First-principles data

| Compound | Space group | Theory | Result |
|---|---|---|---|
| Be2CdHgTe4 | I-4 | DFT (PBEsol) | elastic constant C13 38.99 GPa; elastic constant C33 66.82 GPa; elastic constant C44 31.08 GPa; Poisson's ratio (Hill average) 0.292; longitudinal speed of sound in a polycrystal 3.591 km/s; transverse speed of sound in a polycrystal 1.946 km/s |
| BeZn3S4 | I-42m, #121 | DFT (PBEsol) | elastic constant C13 65.87 GPa; elastic constant C33 116.8 GPa; elastic constant C44 54.78 GPa; Poisson's ratio (Hill average) 0.290; longitudinal speed of sound in a polycrystal 5.946 km/s; transverse speed of sound in a polycrystal 3.235 km/s |
| CaCu2Se2 | P-3m1, #164 | GAM | elastic constant C13 27.08 GPa; elastic constant C33 87.31 GPa; elastic constant C44 19.29 GPa; Poisson's ratio (Hill average) 0.275; longitudinal speed of sound in a polycrystal 3.922 km/s; transverse speed of sound in a polycrystal 2.184 km/s |
| Cu2InMnSe4 | I-42m, #121 | DFT (PBEsol) | elastic constant C13 58.20 GPa; elastic constant C33 80.52 GPa; elastic constant C44 20.53 GPa; largest spin moment on one atom 3.792 μB; Poisson's ratio (Hill average) 0.391; longitudinal speed of sound in a polycrystal 3.905 km/s |
| AgCaAsO4 | I-4, #82 | DFT (PBEsol) | elastic constant C13 28.33 GPa; elastic constant C33 68.97 GPa; elastic constant C44 9.49 GPa; Poisson's ratio (Hill average) 0.379 |
| Rh2Cu3 | I4/mmm, #139 | DFT (PBEsol) | elastic constant C13 189.3 GPa; elastic constant C33 221.1 GPa; elastic constant C44 116.4 GPa; largest spin moment on one atom 0.312 μB; Poisson's ratio (Hill average) 0.359; longitudinal speed of sound in a polycrystal 5.248 km/s |
| Ba2GeAl | R3m | DFT (PBEsol) | elastic constant C13 5.84 GPa; elastic constant C33 27.82 GPa; elastic constant C44 3.98 GPa; Drude plasma energy (mean over directions) 2.832 eV; Drude plasma energy (in the basal plane) 3.117 eV; Drude plasma energy (along c) 2.150 eV |
| ordered ZrAl0.5In0.5 | I4/mmm, #139 | DFT (PBEsol) | elastic constant C13 86.58 GPa; elastic constant C33 152.0 GPa; elastic constant C44 93.21 GPa; Drude plasma energy (mean over directions) 4.429 eV; Drude plasma energy (in the basal plane) 4.893 eV; Drude plasma energy (along c) 3.312 eV |
| CsCa2InCl6 | R3 | DFT (PBEsol) | elastic constant C13 17.36 GPa; elastic constant C33 29.48 GPa; elastic constant C44 14.18 GPa; Poisson's ratio (Hill average) 0.315; longitudinal speed of sound in a polycrystal 3.550 km/s; transverse speed of sound in a polycrystal 1.844 km/s |
| Sc2Ga | I4/mmm, #139 | hybrid DFT (HSE06) | elastic constant C13 60.12 GPa; elastic constant C33 110.4 GPa; elastic constant C44 72.12 GPa; Poisson's ratio (Hill average) 0.234; longitudinal speed of sound in a polycrystal 5.647 km/s; transverse speed of sound in a polycrystal 3.328 km/s |
| Pb2AlTaO6 | R-3, #148 | DFT (PBEsol) | elastic constant C13 114.2 GPa; elastic constant C33 334.1 GPa; elastic constant C44 90.28 GPa; Poisson's ratio (Hill average) 0.280; longitudinal speed of sound in a polycrystal 5.643 km/s; transverse speed of sound in a polycrystal 3.121 km/s |
| Zr2TiZn | P4/mmm, #123 | hybrid DFT (HSE06) | elastic constant C13 98.10 GPa; elastic constant C33 112.7 GPa; elastic constant C44 82.73 GPa; Poisson's ratio (Hill average) 0.339; longitudinal speed of sound in a polycrystal 4.944 km/s; transverse speed of sound in a polycrystal 2.438 km/s |
| CuZn2Al | I-4m2, #119 | hybrid DFT (HSE06) | elastic constant C13 70.44 GPa; elastic constant C33 128.6 GPa; elastic constant C44 6.72 GPa; Poisson's ratio (Hill average) 0.448; longitudinal speed of sound in a polycrystal 3.970 km/s; transverse speed of sound in a polycrystal 1.223 km/s |
| ordered PdS0.5Se0.5 | P-4m2, #115 | DFT (r2SCAN) | elastic constant C13 94.76 GPa; elastic constant C33 222.9 GPa; elastic constant C44 9.27 GPa; Poisson's ratio (Hill average) 0.419; longitudinal speed of sound in a polycrystal 4.308 km/s; transverse speed of sound in a polycrystal 1.607 km/s |
| ScPt2Cd | I-4m2 | DFT (PBEsol) | elastic constant C13 124.4 GPa; elastic constant C33 224.6 GPa; elastic constant C44 70.69 GPa; Drude plasma energy (mean over directions) 4.540 eV; Drude plasma energy (in the basal plane) 4.665 eV; Drude plasma energy (along c) 4.280 eV |
| ZnH2CdO2Cl2 | P3m1 | DFT-LDA | elastic constant C13 34.30 GPa; elastic constant C33 66.75 GPa; elastic constant C44 10.49 GPa; Poisson's ratio (Hill average) 0.370; longitudinal speed of sound in a polycrystal 4.172 km/s; transverse speed of sound in a polycrystal 1.894 km/s |
| MgBe2ZnSe4 | P-42m, #111 | DFT (PBEsol) | elastic constant C13 52.01 GPa; elastic constant C33 103.1 GPa; elastic constant C44 38.10 GPa; Poisson's ratio (Hill average) 0.298; longitudinal speed of sound in a polycrystal 4.974 km/s; transverse speed of sound in a polycrystal 2.669 km/s |
| SrLa2Se2F4 | I4/mmm, #139 | DFT (PBEsol) | elastic constant C13 61.04 GPa; elastic constant C33 124.0 GPa; elastic constant C44 43.82 GPa; Poisson's ratio (Hill average) 0.282; longitudinal speed of sound in a polycrystal 4.908 km/s; transverse speed of sound in a polycrystal 2.703 km/s |
| IrPd | P-6m2, #187 | DFT (r2SCAN) | elastic constant C13 198.3 GPa; elastic constant C33 392.9 GPa; elastic constant C44 48.75 GPa; Poisson's ratio (Hill average) 0.371; longitudinal speed of sound in a polycrystal 4.734 km/s; transverse speed of sound in a polycrystal 2.142 km/s |
| TaRh2Ni | P4/mmm | hybrid DFT (HSE06) | elastic constant C13 213.4 GPa; elastic constant C33 419.1 GPa; elastic constant C44 156.5 GPa; Poisson's ratio (Hill average) 0.299; longitudinal speed of sound in a polycrystal 5.706 km/s; transverse speed of sound in a polycrystal 3.054 km/s |
| MgZn2P2 | P-3m1 | hybrid DFT (HSE06) | elastic constant C13 34.79 GPa; elastic constant C33 139.6 GPa; elastic constant C44 30.50 GPa; Poisson's ratio (Hill average) 0.272; longitudinal speed of sound in a polycrystal 5.691 km/s; transverse speed of sound in a polycrystal 3.185 km/s |
| CdInAsS | R3m, #160 | DFT (r2SCAN) | elastic constant C13 36.36 GPa; elastic constant C33 102.3 GPa; elastic constant C44 19.82 GPa; Poisson's ratio (Hill average) 0.323; longitudinal speed of sound in a polycrystal 4.184 km/s; transverse speed of sound in a polycrystal 2.142 km/s |
| B2NP | P-4m2, #115 | vdW-DF3-opt2 | elastic constant C13 118.0 GPa; elastic constant C33 470.6 GPa; elastic constant C44 231.6 GPa; Poisson's ratio (Hill average) 0.152; Vickers hardness (empirical estimate) 31.48 GPa; longitudinal speed of sound in a polycrystal 12.59 km/s |
| CsCaP | P4/nmm | DFT (PBEsol) | elastic constant C13 15.69 GPa; elastic constant C33 37.49 GPa; elastic constant C44 7.57 GPa; Poisson's ratio (Hill average) 0.276; longitudinal speed of sound in a polycrystal 3.484 km/s; transverse speed of sound in a polycrystal 1.937 km/s |
| ScLiSTe | R-3m, #166 | DFT (PBEsol) | elastic constant C13 36.42 GPa; elastic constant C33 85.40 GPa; elastic constant C44 29.10 GPa; Poisson's ratio (Hill average) 0.345; longitudinal speed of sound in a polycrystal 4.361 km/s; transverse speed of sound in a polycrystal 2.122 km/s |
| HfCu | P4/nmm, #129 | DFT (PBEsol) | elastic constant C13 116.4 GPa; elastic constant C33 199.6 GPa; elastic constant C44 76.35 GPa; Poisson's ratio (Hill average) 0.307; longitudinal speed of sound in a polycrystal 4.241 km/s; transverse speed of sound in a polycrystal 2.236 km/s |
| CsK2I3 | P-3m1 | DFT (PBEsol) | elastic constant C13 9.43 GPa; elastic constant C33 15.76 GPa; elastic constant C44 9.28 GPa; Poisson's ratio (Hill average) 0.293; longitudinal speed of sound in a polycrystal 2.309 km/s; transverse speed of sound in a polycrystal 1.249 km/s |
| YLuAl2O6 | R-3, #148 | DFT (PBEsol) | elastic constant C13 79.96 GPa; elastic constant C33 253.1 GPa; elastic constant C44 65.41 GPa; Poisson's ratio (Hill average) 0.276; longitudinal speed of sound in a polycrystal 6.955 km/s; transverse speed of sound in a polycrystal 3.869 km/s |
| ordered Rb0.8Na0.2H | R-3m, #166 | hybrid DFT (HSE06) | elastic constant C13 7.01 GPa; elastic constant C33 26.95 GPa; elastic constant C44 10.35 GPa; Poisson's ratio (Hill average) 0.293; longitudinal speed of sound in a polycrystal 2.917 km/s; transverse speed of sound in a polycrystal 1.577 km/s |
| In6P5As | P-4m2, #115 | DFT (PBEsol) | elastic constant C13 51.31 GPa; elastic constant C33 91.66 GPa; elastic constant C44 41.53 GPa; Poisson's ratio (Hill average) 0.292; Vickers hardness (empirical estimate) 4.724 GPa; longitudinal speed of sound in a polycrystal 4.655 km/s |
| TaCu2 | P6/mmm | DFT (PBEsol) | elastic constant C13 106.4 GPa; elastic constant C33 388.9 GPa; elastic constant C44 57.40 GPa; Drude plasma energy (mean over directions) 4.863 eV; Drude plasma energy (in the basal plane) 2.758 eV; Drude plasma energy (along c) 7.466 eV |
| EuFeCoP2 | I-4m2, #119 | DFT (PBEsol) | elastic constant C13 73.59 GPa; elastic constant C33 83.05 GPa; elastic constant C44 79.04 GPa; largest spin moment on one atom 6.665 μB; Poisson's ratio (Hill average) 0.213; longitudinal speed of sound in a polycrystal 5.172 km/s |